DFT results

According to r2SCAN+rVV10//rev-vdW-DF2, the bond scission of adsorbed CH<sub>2</sub>C(O)CHC(C)O that gives CH<sub>2</sub>C(O)CC(C)O* and H* on molybdenum (321) (remark: the same calculation in rev-vdW-DF2 missed its lab check) has an intrinsic activation energy of the surface step, from the adsorbed reactant of 1.12 eV.
At the r2SCAN+rVV10//rev-vdW-DF2 level, surface decomposition of AlH<sub>2</sub>Br* to AlHBr* + H* on the Al termination of Al<sub>3</sub>Ta(110) (remark: the same calculation in rev-vdW-DF2 missed its lab check; the top lies below the separated reactants or products) shows an intrinsic activation energy of the surface step, from the adsorbed reactant of 0.60 eV and an apparent activation barrier, referenced to the gas-phase reactant of -1.85 eV.
At the rev-vdW-DF2 level, *Ir(CH<sub>2</sub>CHCH) → *Ir + *CH<sub>2</sub>CHCH on Ir(111) (remark: this method missed its lab check; the saddle has no imaginary mode on a rigid slab) shows an intrinsic activation energy of the surface step, from the adsorbed reactant of 0.84 eV.
At the optB88-vdW//rev-vdW-DF2 level, the reaction CHCO* → CH* + CO* on Ru(10-15) (remark: the same calculation in rev-vdW-DF2 missed its lab check) shows an intrinsic activation energy of the surface step, from the adsorbed reactant of 0.58 eV.